Calculated properties

AsP₃Sc₂Ti₆ (Amm2) by r²SCAN => mean distance from P to its 9 nearest neighbours 2.646 Å
As₃PSc₂Ti₆ (Amm2) by r²SCAN => mean distance from P to its 9 nearest neighbours 2.689 Å